formula & symmetry & case & method & polarization contrast ratio of the wire grid at a wavelength of 223 nm [dB] & transmittance of the wire-grid polarizer at 223 nm [%] \\
\hline
MgTi10WO24 & Immm & gap: HSE06, wavelength: 223, period: 90, width: 27, height: 135 & Meep, on r2SCAN with the gap of HSE06 & 48.5 & 42 \\